DFT results

We ran r2SCAN on PuGa3 [P63/mmc, No. 194] and found that its mean Bader charge (Pu) is 1.17 e and its mean Bader charge (Ga) is -0.39 e.